DFT results

adsorbed CH3C(CH)CH3 on Cu(111); optB88-vdW//rev-vdW-DF2 (remark: the same calculation in rev-vdW-DF2 missed its lab check); ΔE_form (ref. CH4(g) and H2(g)) 3.63 eV
substitutional Al at a lattice site 4.6 Å below the stepped Ir(211) surface; BEEF-vdW on rescaled rev-vdW-DF2 geometries (remark: the same calculation in rev-vdW-DF2 missed its lab check on pure metals); Al-for-Ir substitution energy vs. solid aluminum and iridium -1.31 eV
the gas-phase reaction NiCl2(OH2) → NiCl2 + H2O; CCSD(T)//PBE0-D3(BJ) (remark: the program warned about an electronic state); BDE_298 92.1 kJ mol⁻¹
reaction MoH2Cp2* + H* → MoH2(Cp)* + CpH* on Mo(110); optB88-vdW//rev-vdW-DF2 (remark: the same calculation in rev-vdW-DF2 missed its lab check; the saddle is only one stage's, and another may be higher; a lower minimum lies just before the saddle; DFT didn't follow the whole path; the top lies below the separated reactants or products); activation barrier with respect to the separately adsorbed reactants -0.34 eV
gaseous SnH2Ph⁺, singlet, cation of: dihydrido(phenyl)tin; ωB97X-D3(BJ); E_ZPE 2.855 eV
oxygen vacancy with 2 incorporated fluorine atoms near the interface of amorphous Al2O3 on amorphous InGaZnO4, at a depth of 2.4 Å in amorphous InGaZnO4 from interface 1; r2SCAN (remark: one site in one model; a nearby site is lower; a lower state of another sort isn't counted; a lower structure may be missing; not checked against measurements); total binding energy with respect to 2 isolated F atoms (positive = stable), Fermi level at the a-InGaZnO4 valence band edge 6.86 eV; EB (positive = exothermic binding) from 2 atomic F, midgap EF in a-InGaZnO4 8.37 eV; E_bind(2 F) referenced to free atoms, positive for binding, at EF = EC of a-InGaZnO4 9.88 eV
β-Si3N4, C in an interstitial position, charge 0, spin 1, about Cs symmetry, nucleus: Si with 3 N at 1.72 to 1.73 Å and 1 C at 1.86 Å, 2.55 Å from the atom with the most spin, mean of 2 alike; DD-PBE0 on HSE06 geometries; net unpaired spin inside the atomic Voronoi polyhedron 0.058 electrons
Si dangling bond (backed by three N) with added H near the interface of SiO2 on Si3N4 (model 2), at a depth of 2.4 Å in amorphous Si3N4 from interface 2; HISS (remark: one site in one model; shallow levels aren't counted; a lower structure may be missing); Fermi-level-independent charge state in the band gap of amorphous Si3N4 0.00 e
amorphous InGaZnO_x (In/Ga/Zn molar ratio 5/1/3), O atom (bonded to 1 In, 1 Ga and 1 Zn at 1.84 to 2.18 Å), defect-free quenched configuration #4; LAK on r²SCAN geometries (remark: such values missed their lab check; a learned potential made the glass); C_Q(¹⁷O) 5.07 MHz
bare W(110), reaction MoOF4 → MoF4* + O* at a full inhibitor layer of aniline (bound by aniline → C6H6N* + ½ H2; 2.0 per nm²), less one molecule per cell,, 1.48 nm² cell; optB88-vdW//r²SCAN+rVV10 (remark: not checked against measurements); apparent barrier (transition state vs. separated reactants) -4.29 eV; shift of the transition-state energy by the inhibitor, inhibited less uninhibited surface, each at its best site -0.66 eV; energy of the adsorbed products relative to the separated reactants -4.84 eV
isolated neutral La–Tl diatomic system, lowest-lying state found, unrestricted orbitals; scalar-relativistic r²SCAN; Nα − Nβ at R = 0.4 Å 0.00; Nα − Nβ at R = 0.45 Å 0.00; Nα − Nβ at R = 0.5 Å 0.00; Nα − Nβ at R = 0.6 Å 0.00; Nα − Nβ at R = 0.7 Å 4; Nα − Nβ at R = 0.8 Å 0.00
gaseous BH3(OH2), name: aquatrihydridoboron; ωB97X-D3(BJ); Hirshfeld partial charge on boron -0.04 e; stockholder (Hirshfeld) charge on each H atom attached solely to the central B -0.11 e; Hirshfeld charge on the aqua ligand 0.34 e
freestanding ZrO2 membrane with (111) faces and 5 cation layers, derived from the monoclinic P21/c polymorph, each surface carrying 4 added H2O per 49 Å²; one-shot HSE06 on r²SCAN+rVV10 orbitals and geometries (remark: not checked against measurements; sensitive to the arrangement of H; the k-mesh can miss a band edge); E_vac − E_VBM averaged over both surfaces 7.14 eV; E_vac − E_CBM averaged over both faces 1.67 eV; computed E_gap (counting any surface states) 5.48 eV
amorphous InGaZnO4 (cooled at 270 K/ps), O atom (bonded to 2 In and 2 Zn; 2.40 Å from the defect) at interstitial H (charge -1; as H on metal; nearest metals Ga at 1.8 Å, Zn at 1.8 Å, Zn at 2.0 Å, Ga at 2.7 Å and In at 3.5 Å); HSE06 on r²SCAN geometries (remark: such values missed their lab check; a learned potential made the glass; usually not the lowest form at this charge); C_Q(¹⁷O) 1.86 MHz
otherwise hydrogen-terminated Si(111) surface, band of the antisymmetric deformation of SiH3 bonded to Si (2 modes per cell) at the reacting site after the step SiH4(g) → SiH3* + H* (at two neighbouring top atoms (bare Si and bare Si)), slab model with a cell area of 1.2 nm²; PBEsol (remark: the product may have lower forms); harmonic band position averaged over modes with intensities as weights 885 cm⁻¹
gaseous SiF4(thf), name: tetrafluoro(tetrahydrofuran)silicon; r²SCAN-D4//ωB97X-D3(BJ) (remark: not checked against measurements; the ion is at best metastable; a dipole-bound anion wouldn't show in this basis); adiabatic electron affinity (anion is a weakly bound complex of fragments) -0.13 eV
AlMe2Cl adsorbed on bare anatase TiO2(101), molecular adsorbate, areal density 0.86 nm⁻²; RPBE-D3//r²SCAN+rVV10 (remark: not checked against measurements; counts from the monomer, though the vapour can be largely dimers); binding energy to the surface (negative if bound) -1.80 eV
polar orthorhombic ZrO2 with Si substituting for 6.25% of the cations, coherent with the (111) plane of the polar phase at +1% biaxial strain, in its own most stable orientation, one SQS supercell (Zr30Si2O64); PBEsol (remark: not checked against measurements; the best-oriented polar phase is strongly distorted); computed E_gap (counting any defect levels) 3.74 eV
a-HfO2 with a surface OH coverage of 6.7 per nm², reaction HCOOH → O2CH* + H* (by O-H scission), 1.19 nm² periodic slab model; rev-vdW-DF2//r²SCAN+rVV10 (remark: not checked against measurements; one patch of a glass that a learned potential made; other bonds change too); energy of the adsorbed products relative to the separated reactants -1.28 eV
gas-phase unimolecular decomposition of the W(CO)5(PH3) cation to the W(CO)5 cation and neutral PH3; ωB97M-V//ωB97X-D3(BJ) (remark: not checked against measurements; far from the other functionals); ΔE of dissociation at 0 K 2.02 eV
gas-phase reaction B(vinyl)3 → BH(vinyl)2 + C2H2; ωB97M-V//PBE0-D3(BJ) (remark: not checked against measurements); one-step enthalpic barrier at 298 K 206.4 kJ mol⁻¹; single-step Gibbs free energy barrier at 298 K and 1 bar 201 kJ mol⁻¹; single-step Gibbs free energy barrier at 500 K and 1 bar 197 kJ mol⁻¹; single-step Gibbs free energy barrier at 700 K and 1 bar 191 kJ mol⁻¹
the gas-phase reaction CH3F → CHF + H2; r²SCAN+rVV10//ωB97M-V (remark: the same calculation in ωB97M-V missed its lab check on main-group barriers); enthalpy barrier at 298 K for one step 394.6 kJ mol⁻¹
ferroelectric LiNbO3, B on the Li site; r²SCAN with HSE06 band edges + a polaron self-interaction correction (remark: the host's gap is unsure); (2+/+) defect level above the top of the valence band 4.15 eV; (2+/+) defect level below the bottom of the conduction band 0.88 eV
the reaction CH3N(CH3)CH2CHN(CH2)CH3* → CH3N(CH3)CH2CN(CH2)CH3* + H* on Si-terminated NiSi2(111); r²SCAN+rVV10//rev-vdW-DF2 (remark: the same calculation in rev-vdW-DF2 missed its lab check); transition-state energy relative to the adsorbed reactant 0.91 eV
amorphous InGaZnO_x (In/Ga/Zn molar ratio 1/2/1), O atom (neighbours Ga at 1.79 Å (which has 3 O), Ga at 1.84 Å (4 O), Ga at 2.01 Å (5 O); 2.57 Å from the defect) at an O vacancy (charge +1; the missing O was bonded to 2 Ga and 1 Zn; nearest metals Ga at 1.9 Å, Zn at 1.9 Å, Ga at 1.9 Å, Ga at 3.1 Å and Ga at 3.3 Å); r2SCAN (remark: a learned potential made the glass; the structure isn't a minimum in HSE06; this form is never the stable one in HSE06); site-projected s spin magnetisation (PAW sphere) 0.004 electrons; on-site p spin magnetisation within the PAW radius 0.063 electrons
MoSi2 in I4/mmm, antisite disorder, long-range order parameter 0.50, where 1 is ordered and 0 random; PBEsol (remark: the lattice partly rebuilt itself on relaxing; a cell changed shape, which a film might not allow); closest Mo···Mo contact 2.41 Å; d_min(Mo–Si) 2.35 Å; closest Si···Si contact 2.29 Å
Ni_2 cluster supported on a MoS2 monolayer, without surface reaction; PBEsol (remark: the same calculation in r2SCAN+rVV10 missed its lab check); energy of the heaped or upright form less the flat-lying form 2.49 eV
ordered Hf0.5Zr0.5O2 in P-1, Au on the Zr site, ordered compound, μi set to the pure elements; r²SCAN with HSE06 band edges (remark: not checked against measurements); defect formation energy at mid-gap 11.56 eV; q minimizing the formation energy E_f(q) at EF = Eg/2 above the VBM -1 e
NiAl in Pm-3m, free-standing 1.07 nm thick (111) film, 13 atomic layers, both faces Al-terminated, with 7.1 H atoms/nm² adsorbed in an ordered layer on the top face, 300 K, current along [1-21]; r2SCAN (remark: not checked against measurements); conductance per unit width in the ballistic limit (Fermi energy shifted by -0.2 eV) 9.05 G₀/nm; conductance per unit width in the ballistic limit (Fermi energy shifted by -0.1 eV) 9.71 G₀/nm; conductance per unit width in the ballistic limit (Fermi energy shifted by +0.1 eV) 9.56 G₀/nm; conductance per unit width in the ballistic limit (Fermi energy shifted by +0.2 eV) 9.36 G₀/nm
gas-phase dissociation ZnEt(NH2) → Zn(NH2) + C2H5; PBE0-D3(BJ)//ωB97X-D3(BJ) (remark: not checked against measurements); energy required to break the bond at T = 0 K 2.84 eV
an adlayer of CH3CH(CH2)CH3 on Al/Co-terminated CoAl(110), 0.91 nm² cell; r²SCAN+rVV10//rev-vdW-DF2 (remark: not checked against measurements; a forced packing, past saturation; the slab's lower magnetic state isn't used); integral formation energy per adsorbate at 6.6 nm⁻², CH4(g)/H2(g) references 3.70 eV
amorphous In-Ga-Zn oxide (In:Ga:Zn = 1:3:6), O atom (neighbours Ga at 1.81 Å (which has 4 O), Zn at 1.88 Å (4 O), Zn at 1.91 Å (4 O); 2.96 Å from the defect) at an O vacancy (charge +2; the missing O was bonded to 1 Ga and 3 Zn; nearest metals Zn at 2.0 Å, Zn at 2.5 Å, Zn at 2.7 Å, Ga at 2.8 Å and Ga at 3.1 Å); r2SCAN (remark: such values missed their lab check; a learned potential made the glass; includes a lasting rearrangement of the glass; the sign means little, as η is near 1); C_Q(¹⁷O) 4.30 MHz; EFG tensor asymmetry 0.93